Computed values

RPBE at r2SCAN's lattice predicts that C on O's site in alpha-quartz SiO2 in P3221 (charge +2, C1 symmetry, local vibrational mode: the only one found about its light atoms, mainly a stretch of O-C) (remark: its lab check passed, but had no case like this; further local modes may be missing) has a wave number within the harmonic approximation of 1440 cm⁻¹.

scalar-relativistic MP2 predicts that an isolated pair of neutral Li and Cr atoms (lowest electronic state found, relative to the separate atoms) (remark: not checked against measurements) has an interaction energy at a separation of 1.3 Å of 6.148 eV.

RPBE//rev-vdW-DF2 predicts that the (100) surface of RhSi in Pnma (outer planes as cut: Si/Si/Rh/Rh at depths of 0.0/0.7/1.7/1.8 Å, axes: 5.6 × 3.1 × 6.4 Å) (remark: not checked against measurements) has a WF of 4.81 eV.

LC-ωPBE-D3(BJ)/SMD//B3LYP-D4 gives the aqueous cleavage of the Si-O bond of SiF3-OSi(OH)2F (a cluster model of SiO2) by HF2⁻ (3 further explicit waters, etchant at 1 mol/L, associative path) (remark: this method missed its lab check) a Gibbs free energy change at 25 °C on going from the separated reactants to transition state 4 (breaking of the Si-O bond) of -25.4 kJ mol⁻¹ and a G_rel of the product complex (25 °C, reference: infinitely separated reactants) of -48.5 kJ mol⁻¹.

rev-vdW-DF2 gives additional H adatom on Mo(321) already carrying 7.8 H atoms/nm² (1.67 nm² cell) a d_min(H–Mo), adsorbate H to surface Mo of 1.88 Å.

rev-vdW-DF2//r2SCAN+rVV10 predicts that the reaction HCOOH → O2CH* + H* (by O-H scission) on amorphous HfO2 with 6.7 OH per nm² (1.19 nm² cell) (remark: r2SCAN+rVV10 missed its lab check on barriers; one patch of a glass that a learned potential made; the saddle may be that of another motion) has a ΔE‡ (from the adsorbed state) of 0.33 eV and a TS energy relative to separated reactants of -0.74 eV.

HSE06-D3(BJ)//r2SCAN+rVV10 gives the reaction ScI2* + F* + HI(g) → ScI3* + HF(g) at a top Sc atom (originally bonded to 5 F) on 5-fold site on the ScF3(100) surface (1.62 nm² cell) (remark: not checked against measurements; a state may be metastable) a ΔE_rxn for the ligand-uptake step of 1.10 eV.

DFT (r2SCAN) predicts that an O atom (bonded to 4 Zn; 2.75 Å from the defect) at interstitial H (charge +1; as a hydroxyl; nearest metals Zn at 2.5 Å, Zn at 2.6 Å, In at 2.6 Å, In at 2.6 Å and In at 2.8 Å) in amorphous In-Ga-Zn-O (In:Ga:Zn = 5:1:6) (remark: not checked against measurements; a learned potential made the glass; without the cell's charged background, about 0.2 eV higher per unit of positive charge; with the core hole its sign may differ) has an initial-state O 1s binding energy relative to the average for oxygen in the defect-free film of 0.06 eV and an initial-state O 1s core-level shift (CLS) from the same atom's binding energy in the pristine structure of -0.03 eV.

DD-PBE0 on HSE06 geometries predicts that the silicon-vacancy pair (Si_Ga–Va_Ga) in β-Ga2O3 (charge -1, spin 1/2, on the Ga site with 4 O at a mean 1.84 Å and the Ga site with 4 O at a mean 1.84 Å, about Cs symmetry, nucleus: Ga with 4 O at 1.83 to 1.87 Å, 4.14 Å from the atom with the most spin, mean of 2 alike) (remark: this charge is never the stable one; the isotropic part lacks core polarization) has an A_iso(⁶⁹Ga) of -5.01 MHz and a ⁶⁹Ga anisotropic hyperfine parameter b (A∥ = a + 2b) of 0.71 MHz.

rev-vdW-DF2 gives the reaction CH3O* → HCHO* + H* on Rh(211) (remark: this method missed its lab check) an activation energy (Ea) relative to the adsorbed reactant state of 0.63 eV.

HSE06-D3(BJ)//r2SCAN+rVV10 predicts that the etch step (*Ge)GeCl3 → *GeCl + GeCl2(g) (GeCl2 leaving; once the site has reacted with 2 Cl2) on Ge(100)-(2×1) surface with every surface dimer terminated by one Cl per atom (1.28 nm² cell) (remark: not checked against measurements; includes the strain of a crowded layer) has a surface reaction energy before product desorption of -0.08 eV.

a collision-limit estimate on PBE0-D3(BJ) gives the gas-phase reaction SnMe3(NHMe) → SnMe3 + NHMe (remark: not checked against measurements) a log10 of the upper-bound first-order rate constant (s⁻¹) in the high-pressure limit at 200 °C of -11.9, a log10 of the upper-bound first-order rate constant (s⁻¹) in the high-pressure limit at 300 °C of -6.6 and a log10 of the upper-bound first-order rate constant (s⁻¹) in the high-pressure limit at 400 °C of -2.9.